First-principles data

| Formula | Case | Method | Remark | Result |
|---|---|---|---|---|
| amorphous SiO₂ with 4.1 OH/nm² | RuO4 adsorbed, 1.45 nm² cell | transition-state theory on rev-vdW-DF2//r2SCAN+rVV10 | not checked against measurements; one patch of a glass that a learned potential made; the slab has a lower form | Arrhenius activation energy Ea,des for desorption of the intact molecule, T = 250 °C 0.38 eV; base-10 logarithm of the rate constant for desorption of the intact molecule in s⁻¹ at 150 °C 10.6; base-10 logarithm of the rate constant for desorption of the intact molecule in s⁻¹ at 250 °C 11.5; base-10 logarithm of the rate constant for desorption of the intact molecule in s⁻¹ at 350 °C 12.1; base-10 logarithm of the rate constant for desorption of the intact molecule in s⁻¹ at 450 °C 12.5 |
| bare (110) face of tungsten | Mo(C6H6)2 adsorbed on a full inhibitor layer of acetylacetone (enol) (bound by Hacac → C5H7O2* + ½ H2; 2.7 per nm²), less one molecule per cell,, 1.48 nm² cell | transition-state theory on rev-vdW-DF2//r2SCAN+rVV10 | not checked against measurements; a structure isn't fully relaxed; with estimated vibrations | Arrhenius activation energy Ea,des for desorption of the intact molecule, T = 250 °C 1.74 eV; base-10 logarithm of the rate constant for desorption of the intact molecule in s⁻¹ at 150 °C -3.1; base-10 logarithm of the rate constant for desorption of the intact molecule in s⁻¹ at 250 °C 0.9; base-10 logarithm of the rate constant for desorption of the intact molecule in s⁻¹ at 350 °C 3.5 |
| amorphous Si3N4 with 4.3 NH2 and 4.3 NH per nm² | MoCl5 adsorbed on a full inhibitor layer of CF3COOH (bound by CF3COOH + NH2* → C2O2F3* + NH3; 3.4 per nm²), 1.16 nm² cell | transition-state theory on optB88-vdW//r2SCAN+rVV10 | not checked against measurements; one patch of a glass that a learned potential made; the slab has a lower form; with estimated vibrations | Arrhenius activation energy Ea,des for desorption of the intact molecule, T = 400 °C 0.68 eV; base-10 logarithm of the rate constant for desorption of the intact molecule in s⁻¹ at 250 °C 10.0; base-10 logarithm of the rate constant for desorption of the intact molecule in s⁻¹ at 400 °C 11.5; base-10 logarithm of the rate constant for desorption of the intact molecule in s⁻¹ at 550 °C 12.4 |
| amorphous Al₂O₃ with 7.2 OH/nm² | tetrakis(dimethylamido)hafnium adsorbed on a full inhibitor layer of (dimethylamino)trimethylsilane (bound by SiMe3(NMe2) + H* → SiC3H9* + C2H7N; 2.7 per nm²), less one molecule per cell,, 1.11 nm² cell | transition-state theory on optB88-vdW//r2SCAN+rVV10 | not checked against measurements; one patch of a glass that a learned potential made; the slab has a lower form; with estimated vibrations | Arrhenius activation energy Ea,des for desorption of the intact molecule, T = 250 °C 1.27 eV; base-10 logarithm of the rate constant for desorption of the intact molecule in s⁻¹ at 150 °C 4.0; base-10 logarithm of the rate constant for desorption of the intact molecule in s⁻¹ at 250 °C 6.9; base-10 logarithm of the rate constant for desorption of the intact molecule in s⁻¹ at 350 °C 8.8 |
| bare (0001) face of ruthenium | RuO4 adsorbed on a full inhibitor layer of hexanethiol (bound by HexSH → C6H13S* + ½ H2; 5.7 per nm²), 1.57 nm² cell | transition-state theory on rev-vdW-DF2//r2SCAN+rVV10 | not checked against measurements; each molecule is taken to wait as the bound ion; the adsorbed precursor is ionized, so this holds only at about one per cell; with estimated vibrations | Arrhenius activation energy Ea,des for desorption of the intact molecule, T = 250 °C 0.83 eV; base-10 logarithm of the rate constant for desorption of the intact molecule in s⁻¹ at 150 °C 5.5; base-10 logarithm of the rate constant for desorption of the intact molecule in s⁻¹ at 250 °C 7.4; base-10 logarithm of the rate constant for desorption of the intact molecule in s⁻¹ at 350 °C 8.7 |